formula, system, theory, remark, result
"substitutional P (Si site, 2.6 Å deep) in Si-terminated RhSi(011) (MnP prototype)", axes b < a < c, BEEF-vdW on rescaled rev-vdW-DF2 geometries, the same calculation in rev-vdW-DF2 missed its lab check on pure metals, "substitution energy (P taken from gaseous PH3 minus 3/2 H2, Si returned to solid Si) 0.16 eV; segregation energy (from the like site 4.2 Å deep, negative if this site is favored) 0.14 eV"
Ru in place of one Mo atom in the top plane of the Mo(110) surface, -, rev-vdW-DF2, this method missed its lab check on pure metals, "substitution energy (Ru taken from solid Ru, Mo returned to solid Mo) 0.02 eV; segregation energy (from the like site 4.4 Å deep, negative if this site is favored) -0.60 eV"
W substituting for one Ni atom at a depth of 0.5 Å in Ni/Si-terminated NiSi(111), axes b < a < c, rev-vdW-DF2, this method missed its lab check on pure metals, "substitution energy (W taken from solid W, Ni returned to ferromagnetic solid Ni) 2.26 eV; segregation energy (from the like site 4.0 Å deep, negative if this site is favored) 0.36 eV"
B-doped stepped Rh(211) (one dopant atom on the Rh site 0.7 Å below the surface), B relaxes off the site, rev-vdW-DF2, "this method missed its lab check on pure metals; metastable, as a structure with a displaced host atom lies lower", "substitution energy (B taken from gaseous BH3 minus 3/2 H2, Rh returned to solid Rh) -0.86 eV; segregation energy (from the like site 4.5 Å deep, negative if this site is favored) -1.01 eV"
Al in place of one Si atom in the top plane of the Ru/Si-terminated CsCl-type RuSi(110) surface, -, BEEF-vdW on rescaled rev-vdW-DF2 geometries, the same calculation in rev-vdW-DF2 missed its lab check on pure metals, "substitution energy (Al taken from solid Al, Si returned to solid Si) -0.31 eV; segregation energy (from the like site 4.2 Å deep, negative if this site is favored) 0.17 eV"
Mn-doped Ru(0001) (one substitutional Mn in the topmost layer), -, rev-vdW-DF2, this method missed its lab check on pure metals, "substitution energy (Mn taken from a free Mn atom, Ru returned to solid Ru) -4.08 eV; segregation energy (from the like site 4.2 Å deep, negative if this site is favored) -0.22 eV"
Ru in place of one Ir atom in the top plane of the Ir(100) surface, -, rev-vdW-DF2, "this method missed its lab check on pure metals; the real surface reconstructs, unlike this one", "substitution energy (Ru taken from solid Ru, Ir returned to solid Ir) 0.12 eV; segregation energy (from the like site 3.8 Å deep, negative if this site is favored) 0.22 eV"
Al/Co-terminated CoAl(110) with one Co atom 2.1 Å below the surface replaced by Ge, -, RPBE on rescaled rev-vdW-DF2 geometries, "the same calculation in rev-vdW-DF2 missed its lab check on pure metals; metastable, as a structure with a displaced host atom lies over 1 eV lower", "substitution energy (Ge taken from solid Ge, Co returned to ferromagnetic solid Co) 1.70 eV; segregation energy (from the like site 4.1 Å deep, negative if this site is favored) -0.92 eV"